Computed values

Within RPBE + transition-state theory with r2SCAN vibrations, MoSi2 (I4/mmm, tetragonal) (stoichiometric crystal) (remark: the same calculation in r2SCAN missed its lab check on diffusion in compounds; may not be converged with the cell's size; a lower path may exist) is found to have a local Arrhenius slope −kB ∂ln D/∂(1/T) at 300 °C for net-transport, non-tracer D of Si along c of 3.22 eV, a lg D of Si parallel to c at 100 °C, mass-transport diffusivity rather than tracer diffusivity, D in cm² s⁻¹ of -44.0, a lg D of Si parallel to c at 300 °C, mass-transport diffusivity rather than tracer diffusivity, D in cm² s⁻¹ of -28.8 and a lg D of Si parallel to c at 400 °C, mass-transport diffusivity rather than tracer diffusivity, D in cm² s⁻¹ of -24.6.